Computed values

crystal  symmetry  system  theory  result
KZn(BH4)3  R3  -  DFT (r2SCAN)  E$_{hull}$ 16 meV atom⁻¹; E$_{coh}$ 3.08 eV per atom; crystallographic density D$_x$ 1.27 g cm⁻³
NbVO4  P2/c  -  r2SCAN+U and HSE06  optical dielectric constant 5.46; ionic dielectric constant 20.2; real part of the refractive index 2.34; optical anisotropy Δn 0.122; below-gap reflectance 0.160; electronic polarizability volume 9.36 Å³ per formula unit
patronite vanadium tetrasulfide  C2/c, monoclinic  -  r2SCAN+rVV10  vibrational free energy at 50 K 50 meV atom⁻¹; vibrational free energy at 100 K 47 meV atom⁻¹; vibrational free energy at 200 K 34 meV atom⁻¹; vibrational free energy at 298 K 12 meV atom⁻¹; vibrational free energy at 600 K -94 meV atom⁻¹; vibrational free energy at 1000 K -292 meV atom⁻¹
CdBeTe2  I-42d  -  r2SCAN+rVV10 and r2SCAN  Fröhlich coupling constant α for electrons 0.524; e⁻ polaron binding energy 13 meV; electron polaron mass 0.37 m₀; hole Fröhlich parameter α$_h$ 0.561; hole polaron stabilization energy 14 meV; effective LO phonon energy ħω_LO 25 meV
alpha-MgCl2  R-3m  electrons  r2SCAN + spin-orbit coupling  S at carrier concentration 1e+18 cm⁻³ and T = 300 K -371 μV K⁻¹; S at carrier concentration 1e+19 cm⁻³ and T = 300 K -184 μV K⁻¹; S at carrier concentration 1e+20 cm⁻³ and T = 300 K -54 μV K⁻¹
TiWN$_2$  P4/mmm, tetragonal  nitrogen 1s core state, reference: TiN, in space group 225  DFT (r2SCAN)  binding energy relative to the Fermi level 397.95 eV; shift in binding energy 0.78 eV; core-level binding energy shift due to initial-state effects 0.88 eV; BE shift due to core-hole screening -0.11 eV
ScNbPt$_2$Sn$_2$  Pmn2$_1$, orthorhombic  mobile holes (h⁺)  HSE06 + spin-orbit coupling  S at carrier concentration 1e+18 cm⁻³ and T = 900 K 276 μV K⁻¹; S at carrier concentration 1e+19 cm⁻³ and T = 900 K 444 μV K⁻¹; S at carrier concentration 1e+20 cm⁻³ and T = 900 K 259 μV K⁻¹; S at carrier concentration 1e+21 cm⁻³ and T = 900 K 96 μV K⁻¹
bismuth sulfate  C2/c, monoclinic  -  DFT (r2SCAN)  average on-site harmonic force constant for bismuth 155 N/m; average on-site harmonic force constant for sulfur 1182 N/m; average on-site harmonic force constant for oxygen 346 N/m
CoTiV4O12  C2  -  r2SCAN+U and HSE06  low-frequency dielectric constant 23.4
Na2PtS2  Cmc21  at 300 K  DFT (r2SCAN)  κ$_L$ along a 6.4 W/mK; b-direction phonon thermal conductivity k$_{ph}$ 1.1 W/mK; c-axis lattice thermal conductivity 1.0 W/mK
BaSr$_2$SnO$_5$  Immm, orthorhombic  -  DFT (r2SCAN)  E$_{hull}$ 14 meV atom⁻¹; E$_{coh}$ 5.26 eV per atom; crystallographic density D$_x$ 5.85 g cm⁻³; formation energy per atom including spin-orbit coupling -2.688 eV per atom
AgScZrSe4  Imma  -  r2SCAN and r2SCAN+rVV10  low-frequency dielectric constant 26.6